First-principles data

According to PET-OMat-S (machine-learned potential), Fe5Co4Ge (C2/m) has a lowest optical phonon frequency at Γ (imaginary shown as negative) of 144.2 cm^-1.

According to r2SCAN, the (010) surface of Sc2VC2 (C2/c) (19.3 Å film) has a density of states N(E) averaged over approximately E$_F$ ± 0.2 eV of 0.595 states/eV per atom.

At the HISS level, a (11-20)-oriented CsAgTeCl$_6$ surface (#149) (3.5 Å thick film) (remark: doubtful: a missing or small moment may come from starting with too little spin, or none) shows a valence band maximum below the vacuum level of 6.65 eV.

At the HSE06 level, HfSiSe$_4$ (#88) shows a density ρ of 6.695 g/cm³, a mean nearest-neighbour distance of 2.377 Å, a lattice parameter a of 6.131 Å, a c-axis lattice parameter of 13.79 Å and an average distance d$_{avg}$ from Hf to the 8 nearest atoms of 2.789 Å.